First-principles data

We ran r2SCAN+rVV10 on a freestanding (211)-oriented antipolar Pbca Hf0.5Zr0.5O2 thin film with a thickness of 5 cation layers (indexing cell: 10.0 × 5.2 × 5.1 Å, cation order: alternating Hf/Zr planes, biaxial strain: -3%, adsorbates: none) (remark: not checked against measurements) and found that its average bond distance in metal layer 1 counting from the face with the higher vacuum energy is 2.098 Å, its average bond distance in metal layer 2 counting from the face with the higher vacuum energy is 2.116 Å, its average bond distance in metal layer 3 counting from the face with the higher vacuum energy is 2.117 Å, its average bond distance in metal layer 4 counting from the face with the higher vacuum energy is 2.125 Å and its average bond distance in metal layer 5 counting from the face with the higher vacuum energy is 2.099 Å.

When a freestanding (100)-oriented tetragonal ZrO2 (P42/nmc) thin film with a thickness of 8 cation layers (indices referred to a 3.6 × 3.6 × 5.2 Å cell, 3 O adsorbed as peroxide per 37 Å² surface cell on each side) is calculated with r2SCAN+rVV10 (remark: not checked against measurements; it may have no barrier to the lower form; only metastable), the average bond distance in metal layer 1 counting from the face with the higher vacuum energy is 2.128 Å, the average bond distance in metal layer 2 counting from the face with the higher vacuum energy is 2.176 Å, the average bond distance in metal layer 3 counting from the face with the higher vacuum energy is 2.165 Å, the average bond distance in metal layer 4 counting from the face with the higher vacuum energy is 2.172 Å, the average bond distance in metal layer 5 counting from the face with the higher vacuum energy is 2.162 Å and the average bond distance in metal layer 6 counting from the face with the higher vacuum energy is 2.192 Å.